Computed values

Compound & Space group & Method & Result \\
\hline
Sr2FeN2 & P-1 & DFT-r2SCAN & closest Fe–N contact distance 1.78 Å; closest Sr–N contact distance 2.54 Å \\
SrNi2Fe(PO4)3 & Imma & r²SCAN+U & closest P–O contact distance 1.52 Å; closest Fe–O contact distance 1.97 Å; closest Ni–O contact distance 2.05 Å; closest Sr–O contact distance 2.64 Å \\
LaSi3N5 & P212121 & DFT-r2SCAN & closest Si–N contact distance 1.68 Å; closest La–N contact distance 2.43 Å \\
SnGeVO6 & P42nm & r²SCAN+U & closest Ge–O contact distance 1.89 Å; closest V–O contact distance 1.92 Å; closest Sn–O contact distance 2.03 Å \\
ordered Mg0.5Cd0.5Se & P-4m2 & r²SCAN+rVV10 & closest Mg–Se contact distance 2.57 Å; closest Cd–Se contact distance 2.64 Å \\
In2Te3 & I41md & r²SCAN+rVV10 & closest In–Te contact distance 2.75 Å \\
alpha-TiNI & - & r²SCAN+rVV10 & closest Ti–N contact distance 2.00 Å; closest Ti–I contact distance 2.81 Å \\
Ag6NiF12 & R-3 & r²SCAN+U & closest Ni–F contact distance 1.98 Å; closest Ag–F contact distance 2.17 Å \\
HoAsS & Pnma & DFT-r2SCAN & shortest As–As distance 2.53 Å; closest Ho–S contact distance 2.78 Å \\
anorthite (CaAl2Si2O8) & P-1 & DFT-r2SCAN & closest Si–O contact distance 1.59 Å; closest Al–O contact distance 1.71 Å; closest Ca–O contact distance 2.28 Å \\
ThSbTe & P4/nmm & r²SCAN+rVV10 & shortest Sb–Sb distance 3.13 Å; closest Th–Sb contact distance 3.27 Å; closest Th–Te contact distance 3.28 Å \\
Sr2InReO6 & P21/c & DFT-r2SCAN & closest Re–O contact distance 1.95 Å; closest In–O contact distance 2.12 Å; closest Sr–O contact distance 2.51 Å \\
BaB2S3O13 & Pnma & DFT-r2SCAN & closest B–O contact distance 1.41 Å; closest S–O contact distance 1.43 Å; closest Ba–O contact distance 2.70 Å \\
MgCl2·H2O & Pnma & r²SCAN+rVV10 & closest O–H contact distance 0.97 Å; closest Mg–O contact distance 1.99 Å; closest H–Cl contact distance 2.22 Å; closest Mg–Cl contact distance 2.48 Å \\
La3CoO6 & Cmc21 & r²SCAN+U & closest Co–O contact distance 1.83 Å; closest La–O contact distance 2.34 Å \\
CaCoF5 & C2/c & r²SCAN+U & closest Co–F contact distance 1.83 Å; closest Ca–F contact distance 2.24 Å \\
La2MgCoO6 & R-3 & r²SCAN+U & closest Co–O contact distance 1.87 Å; closest Mg–O contact distance 2.03 Å; closest La–O contact distance 2.45 Å \\
Sc2Zr3Fe2 & C2/m & DFT-r2SCAN & closest Zr–Fe contact distance 2.63 Å; closest Sc–Fe contact distance 2.69 Å \\
Na2NiGaF7 & Imma & r²SCAN+U & closest Ga–F contact distance 1.88 Å; closest Ni–F contact distance 1.96 Å; closest Na–F contact distance 2.21 Å \\
LaTiSbO6 & P312 & DFT-r2SCAN & closest Ti–O contact distance 1.97 Å; closest Sb–O contact distance 1.98 Å; closest La–O contact distance 2.46 Å \\
PtIn6Si2O9 & Fm-3m & DFT-r2SCAN & closest Si–O contact distance 1.64 Å; closest In–O contact distance 2.34 Å; closest Pt–In contact distance 2.60 Å \\
NdCuO2 & R-3m & DFT-r2SCAN & closest Cu–O contact distance 1.80 Å; closest Nd–O contact distance 2.40 Å \\
Na2PdH4 & I4/mmm & DFT-r2SCAN & closest Pd–H contact distance 1.64 Å; closest Na–H contact distance 2.49 Å \\
SrMn2P2 & I4/mmm & DFT-r2SCAN & closest Mn–P contact distance 2.42 Å; closest Sr–P contact distance 3.31 Å \\
CoAuO2 & R-3m & r²SCAN+U & closest Co–O contact distance 1.92 Å; closest Au–O contact distance 2.09 Å \\
MgGa2SnAs4 & I-42m & r²SCAN+rVV10 & closest Ga–As contact distance 2.47 Å; closest Mg–As contact distance 2.57 Å; closest Sn–As contact distance 2.60 Å \\
Ba(N3)Cl & P21/m & DFT-r2SCAN & shortest N–N distance 1.17 Å; closest Ba–N contact distance 2.96 Å; closest Ba–Cl contact distance 3.13 Å \\
Ba2Zn2O2TeSe & P3m1 & DFT-r2SCAN & closest Zn–O contact distance 1.89 Å; closest Ba–O contact distance 2.56 Å; closest Zn–Se contact distance 2.59 Å; closest Zn–Te contact distance 2.67 Å \\
Sr2Ti2As2OF2 & I4/mmm & DFT-r2SCAN & closest Ti–O contact distance 2.02 Å; closest Sr–F contact distance 2.47 Å; closest Ti–As contact distance 2.70 Å \\
FeNbTe2 & Pmna & r²SCAN+rVV10 & shortest Fe–Fe distance 2.41 Å; closest Fe–Te contact distance 2.61 Å; closest Fe–Nb contact distance 2.67 Å \\
Sr5BiNi2O10 & I4/mmm & r²SCAN+U & closest Ni–O contact distance 1.88 Å; closest Bi–O contact distance 2.21 Å; closest Sr–O contact distance 2.39 Å \\
Ti2V4O9 & P-3c1 & r²SCAN+U & closest Ti–O contact distance 1.90 Å; closest V–O contact distance 2.02 Å \\